Within r2SCAN+SOC, the (001) surface of TaNb2W8 (space group C2/m, #12) (20.6 Å thin film) is found to have a DOS within ~0.2 eV of EF of 0.559 states/eV per atom.
Hf2CrN3 (space group I4/mmm, #139) was studied in DFT (r2SCAN), where its DOS within ~0.2 eV of EF equals 0.258 states/eV per atom, its spin polarization near EF equals 8.16 % and its largest atomic spin magnetic moment equals 2.870 μ_B.
Within MS-B86bl, Y2Mo2Ge2C (space group C2/m, #12) is found to have a DOS within ~0.2 eV of EF of 0.267 states/eV per atom.
Within hybrid DFT (HSE06), the (110) surface of RhCo4Al5 (space group P4/mmm) (8.1 Å film) is found to have a DOS within ~0.2 eV of EF of 0.248 states/eV per atom.
A (100)-cut slab of Co2Pd2Ni5 (≈10-Å-thick layer with the outermost Co substituted by Pt, indices in the ordered crystal's lattice basis) was studied in DFT (r2SCAN), where its DOS within ~0.2 eV of EF equals 1.079 states/eV per atom, its spin polarization near EF equals -75.03 % and its largest atomic spin magnetic moment equals 2.018 μ_B.
TiNb2Mo3 (space group P4/mmm, #123) was studied in DFT (PBEsol), where its DOS within ~0.2 eV of EF equals 1.058 states/eV per atom, its GH equals 51.71 GPa, its VRH Young's modulus equals 143.6 GPa, its elastic stiffness c11 equals 332.9 GPa, its elastic stiffness c12 equals 154.9 GPa and its elastic stiffness c13 equals 156.0 GPa.
The (10-11) surface of IrPt (space group R-3m, #166) (7.1 Å thin film) was studied in optB88-vdW, where its DOS within ~0.2 eV of EF equals 1.487 states/eV per atom.
VPdTe4 (space group Cm, #8) was studied in optB86b-vdW, where its DOS within ~0.2 eV of EF equals 0.660 states/eV per atom, its spin polarization near EF equals 34.11 % and its largest atomic spin magnetic moment equals 1.089 μ_B.